r2SCAN meta-GGA predicts that MoLaLi3N4 (space group #23) has a density of 4.75 g/cm³ and a cohesive energy of 4.63 eV/atom.
GGA-PBEsol gives Sr2HfC4N8 (space group #53) a density of 3.52 g/cm³.